First-principles data

We ran r²SCAN on a (001) slab of AgHgPS₄ [No. 7] (top layer a half-occupied layer of Hg, then S, from the bulk band edges) and found that its CBM depth below vacuum is 4.20 eV.